Crystal, Symmetry, Case, Theory, Result
indium monosulfide, "R-3m, no. 166", at 600 K, r²SCAN+rVV10, median mean free path of heat-carrying phonons 26 nm; median heat-carrier speed 1.8 km s⁻¹; median lifetime of heat-carrying phonons 15 ps
MnSc2ZrS6, R3, at 600 K, DFT-r2SCAN, lattice thermal conductivity along the a axis within a single 100 nm grain 1.3 W/mK; grain-interior phonon thermal conductivity parallel to b at 100 nm grain size 1.3 W/mK; lattice thermal conductivity along the c axis within a single 100 nm grain 1.4 W/mK
Nb2InC MAX phase, P63/mmc, -, DFT-r2SCAN, average vibrational frequency of the niobium atoms 200 cm^-1; average vibrational frequency of the indium atoms 120 cm^-1; average vibrational frequency of the carbon atoms 574 cm^-1
L21 SnZrPd2, -, -, DFT-r2SCAN, pressure shift rate of the highest-frequency vibrational mode 2.3 cm-1/GPa; Grüneisen constant of the highest-frequency vibration 2.20; γ_min for phonon modes with ω ≥ 50 cm-1 2.2; B 156 GPa